Computed values

unsupported (100) nanosheet comprising 6 cationic layers of orthorhombic Pbcn-HfO2, indexed on a 4.9 × 5.7 × 5.2 Å cell, with 2 H2O taken up on each face per 30 Å² cell by r²SCAN+rVV10 (remark: this method missed its lab check) → surface formation energy (mean of both faces, relative to the crystal and free H2O at 0 K) -0.03 J m⁻², binding energy per adsorbed H2O relative to the pristine film (negative for favorable binding) -2.201 eV
isolated slab with 6 metal-atom layers built from bulk ferroelectric Pca21 ZrO2 in the (101) orientation, polar axis c, 1×2 cell, with 1 × (O²⁻ added on the positive face and O²⁻ taken off on the negative face) per 74 Å² cell by HSE06 on r²SCAN+rVV10 geometries (remark: not checked against measurements) → surface formation energy (mean of both faces) 1.62 J m⁻², ΔE_tot w.r.t. the bulk P21/c phase 686.3 meV per cation, E(parent bulk) − E(monoclinic P21/c bulk) 62.7 meV per cation, total-energy difference from the pristine slab per charge pair introduced at the surfaces (negative = stabilizing) -0.660 eV, E_vac(P+ face) − E_vac(P− face) 0.33 eV, ionization potential change ΔI compared with the bare slab (bulk valence band top to vacuum level, both faces averaged) 0.14 eV
a free-standing (110) film of 8 cation layers cut from monoclinic (P21/c) Hf0.5Zr0.5O2, Hf and Zr in alternate planes, with 1 × (O replaced by NH) on each face per 38 Å² cell by PBEsol on r²SCAN+rVV10 geometries (remark: not checked against measurements) → surface formation energy (mean of both faces, relative to the crystal and free NH3 and H2O at 0 K) 1.91 J m⁻², energy measured from bulk monoclinic (P21/c) and reservoirs of free NH3 and H2O at 0 K 567.9 meV per cation, E(parent bulk) − E(monoclinic P21/c bulk) 0.1 meV per cation, substitution energy relative to the clean slab, per O replaced by NH, with NH3 as reactant and H2O as by-product (negative if exothermic) 1.084 eV